| crystal | symmetry | system | functional | result |
|---|---|---|---|---|
| Ba<sub>2</sub>MgP<sub>2</sub> | #72 | evaluated at temperature T = 600 K | r²SCAN+rVV10 | grain-interior phonon thermal conductivity parallel to a at 100 nm grain size 0.78 W/mK; b-axis lattice thermal conductivity of a single 100 nm grain 0.70 W/mK; lattice thermal conductivity along the c axis within a single 100 nm grain 1.3 W/mK |
| BaGe4O9 | P321 | - | r2SCAN meta-GGA | u<sub>rms</sub>,∥c(Ba, 298 K) 0.116 Å; rms thermal displacement of Ba atoms normal to the c axis at 298 K 0.089 Å; u<sub>rms</sub>,∥c(Ge, 298 K) 0.065 Å; rms thermal displacement of Ge atoms normal to the c axis at 298 K 0.069 Å; u<sub>rms</sub>,∥c(O, 298 K) 0.091 Å; rms thermal displacement of O atoms normal to the c axis at 298 K 0.088 Å |
| PrPdP | #194 | - | HSE06 hybrid DFT | Seebeck tensor component S<sub>aa</sub> at 300 K without doping -7 μV K⁻¹; Seebeck tensor component S<sub>aa</sub> at 600 K without doping -11 μV K⁻¹; Seebeck tensor component S<sub>aa</sub> at 900 K without doping -11 μV K⁻¹; Seebeck coefficient S<sub>c</sub> of the undoped material at 300 K -16 μV K⁻¹; Seebeck coefficient S<sub>c</sub> of the undoped material at 600 K -43 μV K⁻¹; Seebeck coefficient S<sub>c</sub> of the undoped material at 900 K -71 μV K⁻¹ |
| B20 PtAl | P213 | - | r2SCAN meta-GGA | root-mean-square displacement of Pt along one axis at 298 K 0.068 Å; root-mean-square displacement of Al along one axis at 298 K 0.073 Å |